{"compound": "tetragonal Nb₂Cu", "space_group": "No. 129", "method": "N12", "DOS near E_F (about ±0.2 eV) [states/eV per atom]": 0.772}
{"compound": "HgZnS₂", "system": "(100) film, about 10 Å thick (on the ordered crystal's own axes)", "method": "PBEsol", "ionization potential (IP) [eV]": 5.8}